formula  symmetry  case  functional  remark  result
monoclinic Si$_{2}$CGe  #8  arsenic atom occupying a germanium lattice site (As$_{\mathrm{Ge}}$) (site 3 of 4), 1 in 8  GGA-PBE  -  lattice parameter a 13.25 angstrom; b-axis lattice constant 3.493 angstrom; c 12.00 angstrom; ⟨d⟩ from the doped site to its 4 NNs 2.376 angstrom; atomic volume change ΔΩ/Ω$_{0}$ 0.179 %
stibioclaudetite (SbAsO3)  P21/c  -  rSCAN  doubtful: it includes the strain energy of another functional's geometry  As$_{2}$O$_{3}$–Sb$_{2}$O$_{3}$ mixing energy (P21/c endmembers as reference) -19.14 meV/atom
rhombohedral ordered AlP$_{0.5}$As$_{0.5}$  #160  under +1% of biaxial strain in the (0001) plane ({111} on the underlying cubic axes)  PBE+D3  -  theoretical widest gap in the density of states around E$_{F}$ 1.471 eV; theoretical energy of the lowest unoccupied state relative to the highest occupied state 1.471 eV
monoclinic MgCdZn$_{2}$O$_{4}$  #6  copper atom occupying a zinc lattice site (Cu$_{\mathrm{Zn}}$) (site 1 of 2), 25% Cu  revPBE+D3(BJ)  -  net spin magnetic moment per cell 1 μB; largest on-site spin moment 0.801 μB
orthorhombic NaAlAsI  #69  (110) slab, 8.8 Å film  GGA-PBE  -  surface energy 0.23 J/m²
rhombohedral ordered Ta$_{0.5}$Nb$_{0.5}$C  #166  neutral antisite niobium on the tantalum sublattice (Nb$_{\mathrm{Ta}}$), 28-atom cell  GGA-PBEsol  -  average displacement of first-nearest-neighbor atoms away from the defect site 0.016 angstrom; displacement d$_{max}$ of the most displaced host atom 0.017 angstrom
SnPS$_{3}$  -  2D sheet  GGA-PBEsol  -  theoretical widest gap in the density of states around E$_{F}$ 1.507 eV; theoretical energy of the lowest unoccupied state relative to the highest occupied state 1.507 eV
beta-silicon nitride  #176  gallium atom occupying a silicon lattice site (Ga$_{\mathrm{Si}}$), 1 in 12  GGA-PBEsol  -  lattice parameter a 7.681 angstrom; c 2.930 angstrom; ⟨d⟩ from the doped site to its 4 NNs 1.871 angstrom; atomic volume change ΔΩ/Ω$_{0}$ 2.192 %